Computed values

Compound & Symmetry & System & Method & Remark & Result \\
\hline
BaSrScTaO6 & P4/nmm, #129 & - & MACE-MPA-0 (machine-learned potential) & - & highest zone-centre vibration of the computed cell 801.4 cm⁻¹; energy relative to the F-43m order -3.519 meV/atom \\
Sr2ZrHfO6 & P4/mcc & - & MACE-MPA-0 (machine-learned potential) & - & highest zone-centre vibration of the computed cell 778.6 cm⁻¹; energy relative to the I4/m order 0.418 meV/atom \\
O'3-NaNiO2 & - & - & MACE-MPA-0 (machine-learned potential) & not the ground state & highest zone-centre vibration of the computed cell 486.2 cm⁻¹ \\
TaVN2 & P-6m2, #187 & ordering with P-6m2 symmetry, 33% of pairs unlike & PET-MAD-S 1.6 (machine-learned potential) & - & highest zone-centre vibration of the computed cell 685.2 cm⁻¹; energy relative to the P3m1 order 30.60 meV/atom \\
Na2SrSiS4 & P-421m, #113 & - & PET-MAD-S 1.6 (machine-learned potential) & - & highest zone-centre vibration of the computed cell 535.3 cm⁻¹; energy relative to the I-42m order 80.59 meV/atom \\
Cs4SnTeS3 & Imm2, #44 & ordering with Cm symmetry, 33% of pairs unlike & MACE-MPA-0 (machine-learned potential) & doubtful: it relaxed to a cell whose proportions differ from the given one's by over 8% & highest zone-centre vibration of the computed cell 311.4 cm⁻¹; energy relative to the R3m order -0.490 meV/atom \\
B1 ZnO & - & - & CHGNet 0.3.0 (machine-learned potential) & - & highest zone-centre vibration of the computed cell 436.6 cm⁻¹ \\
Tl2Ga2SeTe3 & Cmcm, #63 & - & PET-OMat-S (machine-learned potential) & - & highest zone-centre vibration of the computed cell 232.2 cm⁻¹; energy relative to the Fmm2 order -0.907 meV/atom \\
NbS2 & - & freestanding sheet & PET-OMat-S (machine-learned potential) & - & highest zone-centre vibration of the computed cell 380.9 cm⁻¹ \\
Cu3PS4 & Pc, #7 & - & PET-OMAD-S (machine-learned potential) & - & highest zone-centre vibration of the computed cell 451.5 cm⁻¹; energy relative to the Pmn21 order 122.6 meV/atom \\
CdO & - & sheet, +1.2% biaxial strain in its plane & LDA & - & highest zone-centre vibration of the computed cell 464.9 cm⁻¹ \\
NaAg2PS4 & P-421m, #113 & - & PBE+D4 & - & highest zone-centre vibration of the computed cell 531.7 cm⁻¹; energy relative to the I-42m order 70.93 meV/atom \\